Formula & Symmetry & Functional & Result \\
\hline
CaRhGa$_{2}$ & Cmcm & r²SCAN & volumetric mass density 6.17 g/cm³; energy above the lowest-energy combination of other phases 27 meV/atom; E$_{coh}$ 3.99 eV per atom; DOS at the Fermi level 0.48 per eV per atom \\
SrCaS2 & P4/nmm & r²SCAN & volumetric mass density 3.13 g/cm³; energy above the lowest-energy combination of other phases 23 meV/atom; E$_{coh}$ 4.89 eV per atom \\